{"compound": "hexagonal YIrAl", "space_group": "P-62m, hexagonal", "method": "HSEsol", "computed bandgap energy [eV]": 0.00}